[DFT-r2SCAN] luzonite (Cu₃AsS₄), 3 GPa: relative change in volume ΔV/V_0 = -3.290 %
[DFT-PBEsol] Al3P2As (P3m1), at 4 GPa: relative change in volume ΔV/V_0 = -4.365 %
[DFT-HSE06] CsSrBi intermetallic (No. 129), 3 GPa: relative change in volume ΔV/V_0 = -14.01 %
[DFT-r2SCAN] TiNi₃SiGe (No. 187), 4 GPa: relative change in volume ΔV/V_0 = -2.216 %
[r2SCAN+D3(BJ)] C₃₈H₂₂ (No. 14), 0.5 GPa (remark: doubtful: two programs disagree under rVV10): relative change in volume ΔV/V_0 = -4.043 %
[DFT-r2SCAN] 33R-SiC (R3m), at 12 GPa: relative change in volume ΔV/V_0 = -4.697 %
[DFT-r2SCAN] Fe₃Ni₅ intermetallic (No. 166), 7.5 GPa: relative change in volume ΔV/V_0 = -3.467 %
[DFT-HSE06] Ba₃ZnP₂O (No. 123), 4.5 GPa: relative change in volume ΔV/V_0 = -9.505 %
[DFT-PBEsol] MnFePtNi (P4mm), at 3 GPa (remark: not the ground state): relative change in volume ΔV/V_0 = -1.555 %
[DFT-r2SCAN] Ga₂AlN₂P (No. 156), 5 GPa: relative change in volume ΔV/V_0 = -3.261 %
[DFT-r2SCAN] In₂Ga₅P₅Sb₂ (No. 160), 1 GPa: relative change in volume ΔV/V_0 = -1.407 %
[DFT-r2SCAN] BaBiF₆ (barium bismuth fluoride) (No. 166), 2 GPa: relative change in volume ΔV/V_0 = -3.247 %
[DFT-r2SCAN] YPd₅Al₂ intermetallic (No. 139), 10 GPa: relative change in volume ΔV/V_0 = -5.641 %
[DFT-HSE06] chalcopyrite CdSiAs₂ (No. 122), 1 GPa: relative change in volume ΔV/V_0 = -1.391 %
[DFT-PBEsol] CdMn₃Se₂Te₂ (No. 160), 0.5 GPa (remark: not the ground state): relative change in volume ΔV/V_0 = -1.243 %
[HSE06+D3] GeS₂ (No. 137), 4 GPa: relative change in volume ΔV/V_0 = -12.32 %
[rVV10] C₂₂H₁₈O₂ (No. 2), 1 GPa: relative change in volume ΔV/V_0 = -6.063 %
[DFT-r2SCAN] Ca₂In intermetallic (No. 63), 1.5 GPa (remark: doubtful: the cells may differ in a second way, such as a distortion that only some of them made, so their differences needn't come from the stated change): relative change in volume ΔV/V_0 = -7.431 %
[DFT-r2SCAN] FeCoNi₃ intermetallic (No. 160), 16 GPa: relative change in volume ΔV/V_0 = -6.394 %
[DFT-r2SCAN] TaRu₂ intermetallic (No. 181), 4 GPa: relative change in volume ΔV/V_0 = -1.434 %
[DFT-r2SCAN] ε-NbN, 1.5 GPa: relative change in volume ΔV/V_0 = -0.470 %
[DFT-HSE06] Ga4Al3As7 (R3), at 4 GPa: relative change in volume ΔV/V_0 = -4.720 %
[DFT-PBEsol] SmNiRuGe₂ (samarium nickel ruthenium germanide) (No. 119), 3 GPa: relative change in volume ΔV/V_0 = -2.396 %
[DFT-r2SCAN] kesterite Cu₂ZnGeTe₄, 4.5 GPa: relative change in volume ΔV/V_0 = -6.779 %
[DFT-PBEsol] Mn₂Rh₅Cu intermetallic (No. 139), 16 GPa (remark: not the ground state): relative change in volume ΔV/V_0 = -5.929 %
[DFT-PBEsol] RbCrTeO₆ (No. 149), 10 GPa: relative change in volume ΔV/V_0 = -16.58 %
[DFT-r2SCAN] Hf₄Ru₅Zn intermetallic (No. 123), 15 GPa: relative change in volume ΔV/V_0 = -6.154 %
[DFT-r2SCAN] CoZn₆Pd intermetallic (No. 123), 20 GPa: relative change in volume ΔV/V_0 = -10.60 %
[DFT-HSE06] PbCd₂SeTe₂ (No. 156), 1 GPa: relative change in volume ΔV/V_0 = -2.651 %
[HSE06+D3] CdSn3O4 (I4mm), at 4 GPa: relative change in volume ΔV/V_0 = -7.563 %
[DFT-r2SCAN] Ga₃B₂SbN₃As₃ (No. 157), 3 GPa: relative change in volume ΔV/V_0 = -2.712 %
[DFT-HSE06] rhombohedral LaGaO₃ (No. 167), 3 GPa: relative change in volume ΔV/V_0 = -1.557 %